First-principles data

Formula  Symmetry  Theory  Result
Ru2Ir  Cmcm  r²SCAN  σ_abs/V for a small spherical nanoparticle in water at λ = 400–700 nm 5.6 μm²/μm³; σ_abs/V for a small spherical nanoparticle in water at λ = 700–1350 nm 3.1 μm²/μm³
magnesium iridium thallium hydride (MgIrTlH6)  P312  r2SCAN shifted to the HSE06 gap  refractive index extrapolated to infinite wavelength 2.22; high-frequency relative permittivity 4.91; RI at 589 nm 2.32; birefringence in the long-wavelength limit 0.152; optical birefringence at 589 nm 0.184; photon energy hν at the 1 per micron onset of direct absorption 3.56 eV
NaTlUBr6  P-31c  r2SCAN+U  modulus of the U atomic spin moment with SO coupling 1.85 μB; total spin magnetization with SOC 1.90 μB per formula unit
barium manganese nitride (BaMn2N3)  Cmcm  r²SCAN  magnetic moment per atom 0.07 Bohr magnetons per atom